DFT results

[DFT (LDA)] ordered W0.25Mo0.75N (P3m1), -0.8% equibiaxial strain in (0001): DOS within ~0.4 eV of EF = 0.381 states/eV per atom, E_strained − E_unstrained = 3.097 meV/atom, average in-plane stress (σxx + σyy)/2 (tensile > 0) = -6.500 GPa
[DFT-PBE] AgNa3S2 (Ibam): directional harmonic mean hole mass ⟨1/mh*⟩⁻¹ = 1.257 mₑ
[PBE+D3(BJ)] AlAsInSb (R3m), -1.5% [0001] uniaxial strain: cell volume per atom = 28.9 A^3/atom
[DFT (r2SCAN)] Ge2HfO6Zr (P4mm): cell volume per atom = 13.8 A^3/atom
[MACE-MPA-0 (machine-learned potential)] Ag (Im-3m): energy relative to fcc = 24.09 meV/atom
[PET-OMat-S (machine-learned potential)] lanthanum trifluoride (Pnma), -0.5% [100] uniaxial strain (remark: without LO-TO splitting): top zone-centre optical mode = 435 cm^-1
[DFT-PBEsol] CHf2N3Ti2 (Cm), (001) biaxial strain, ε∥ = +1.6%, ε⊥ = 0: DOS within ~0.2 eV of EF = 0.371 states/eV per atom
[PET-MAD-S 1.6 (machine-learned potential)] GaP4Y3 (P3m1), external pressure of 8 GPa: cell volume per atom = 24.1 A^3/atom
[DFT (r2SCAN)] CoSO4 (Cmcm), spins ferromagnetic: calculated band gap Eg = 1.56 eV
[PBEsol+D3(BJ)] 3R-tungsten disulphide (R3m), -1.5% equibiaxial strain in (0001): calculated direct gap Eg,dir = 2.273 eV [measured: unstrained WS2 (3R, R3m): smallest direct gap = 2.06 eV (77 K, A exciton transition energy, exciton binding not added)]
[DFT-PBE] SnMgGe2N4 (Cm), -1.2% biaxial strain in the (001) plane: directional harmonic mean hole mass ⟨1/mh*⟩⁻¹ = 0.780 mₑ
[CHGNet 0.3.0 (machine-learned potential)] Al5As6In (P3m1), shear strain of +2.4% between the [1-100] and [11-20] directions: E_strained − E_unstrained = 0.476 meV/atom, shear stress = 0.190 GPa